Simulation summary

HfO2 (space group Pca21), complex of a La-for-Hf substitution and a Ta-for-Hf substitution (La_Hf–Ta_Hf), charge +1, spin 1/2, about C1 symmetry, nucleus: O with 1 O at 2.07 Å and 4 Hf at 2.19 to 2.32 Å, 2.07 Å from the atom with the most spin; r²SCAN on HSE06 geometries (remark: a lower, rearranged state exists; the electron may be partly the host's own; in a test radical the isotropic part was over 25% off the all-electron value); a_iso(¹⁷O) -85.4 MHz; ¹⁷O anisotropic HFCC A_aniso (A∥ = A_iso + 2A_aniso) -63.2 MHz
fluorinated (111) surface of cubic bixbyite In2O3, 3.4 F atoms/nm², reaction In* + 3 F* + 3 H2O(g) → In vacancy + In(OH)3(g) + 3 HF(g) at a top In atom (originally bonded to 3 O and 3 F), 1.78 nm² cell; ωB97M-V//r²SCAN+rVV10 (remark: r2SCAN+rVV10 missed its lab check on which materials etch); overall reaction energy, normalised to the number of atoms removed 7.53 eV
the reaction Ir(EtCp)(CO)2* + O* → Ir(cyclo[C(CHCH3)CHCHCHCH])(CO)2* + OH* on Ir(111) precovered with 7.4 O per nm², 1.61 nm² cell; harmonic transition-state theory on optB88-vdW//rev-vdW-DF2 (remark: the same calculation in rev-vdW-DF2 missed its lab check on clean surfaces' barriers; may be too fast, as any rise to the separated fragments isn't counted); base-10 logarithm of the per-site forward rate constant in s⁻¹ at 200 °C and unit coverages 2.1; base-10 logarithm of the per-site forward rate constant in s⁻¹ at 300 °C and unit coverages 4.0; base-10 logarithm of the per-site forward rate constant in s⁻¹ at 400 °C and unit coverages 5.3
alpha-cristobalite SiO2 (101) surface carrying 4.9 × 10¹⁴ NH2/cm², band of the antisymmetric N-H stretch of weakly hydrogen-bonded NH2 bonded to Si (2 modes per cell) at the reacting site after the step N-H* + HfCl4 → N-HfCl3* + HCl, 1.6 nm² cell; r²SCAN+rVV10 (remark: such values missed their lab check in r2SCAN+rVV10; one of several forms of this termination; the product may have lower forms; rough for a hydrogen-bonded group); anharmonic wavenumber ν̃_anh (Morse approximation) 3426 cm^-1
gas-phase reaction Hf(CH3O)3I + HI → Hf(CH3O)2I2 + CH3OH; CCSD(T)//ωB97X-D3(BJ) (remark: the same calculation in ωB97M-V missed its lab check on transition metals' reaction enthalpies); enthalpy of reaction at 298 K -9.5 kJ mol⁻¹
gaseous Ru(PF3)5, name: pentakis(trifluorophosphine)ruthenium; G0W0@ωB97X-D3(BJ)//ωB97X-D3(BJ) (remark: not checked against measurements); binding energy of occupied level 7, counted from the highest, with levels of like energy grouped 15.9 eV; binding energy of occupied level 8, counted from the highest, with levels of like energy grouped 16.4 eV; binding energy of occupied level 9, counted from the highest, with levels of like energy grouped 16.9 eV; binding energy of occupied level 10, counted from the highest, with levels of like energy grouped 17.5 eV; binding energy of occupied level 11, counted from the highest, with levels of like energy grouped 18.1 eV; binding energy of occupied level 12, counted from the highest, with levels of like energy grouped 18.7 eV
B on Si's site with added H near the interface of pseudomorphic Si0.75Ge0.25 on Si(001), 3.4 Å into the Si from interface 1; HISS (remark: one site in one model; shallow levels aren't counted); defect charge q stable over the whole Si0.75Ge0.25 bandgap 0.00 e
amorphous In-Ga oxide (In:Ga = 1:2), O atom (bonded to 3 Ga at 1.87 to 2.07 Å), defect-free, quenched sample 4; r²SCAN with semicore states (remark: such values missed their lab check; a learned potential made the glass); ¹⁷O C_Q 3.60 MHz